Computed values

We ran r2SCAN on tetragonal Pd₅Au₂Zn in I4/mmm and found that its electric field gradient V_zz at Zn is -0.46 ×10²¹ V/m², its Zn-site field-gradient asymmetry parameter is 0.00, its modulus of the zinc nuclear quadrupole coupling e²Qq/h is 1.34 MHz and its highest nuclear quadrupole resonance frequency of zinc is 0.403 MHz.

When Ca4Pt3Cu in Pmm2 is calculated with r2SCAN, the electric field gradient V_zz at Cu is 4.14 ×10²¹ V/m², the Cu-site field-gradient asymmetry parameter is 0.88, the modulus of the copper nuclear quadrupole coupling e²Qq/h is 22.0 MHz and the highest nuclear quadrupole resonance frequency of copper is 12.4 MHz.